Computed values

With HSE06, we obtain for Br6KSn2Tl [R3] a bulk modulus of 5 GPa.

Calculations on Pt2S3Te [P3m1] with BEEF-vdW (remark: doubtful: it relaxed to a cell whose proportions differ from the given one's by over 8%) yield a bulk modulus of 21 GPa.

Calculations on B2CaO6Y [R-3] with HISS yield a bulk modulus of 103 GPa.

With PBEsol, we obtain for Hf2InNb2 [I4/mmm] a bulk modulus of 131 GPa.

With SevenNet-l3i5 (machine-learned potential), we obtain for ZnZrIrNi [F-43m] a bulk modulus of 167 GPa.

Calculations on NTi2Zn [R-3m] with PBEsol yield a bulk modulus of 150 GPa.

Calculations on Ag2Se3TeY2 [Cm] with PET-MAD-S 1.6 (machine-learned potential) yield a bulk modulus of 51 GPa.

With PBEsol, we obtain for AuHfSn [F-43m] a bulk modulus of 120 GPa.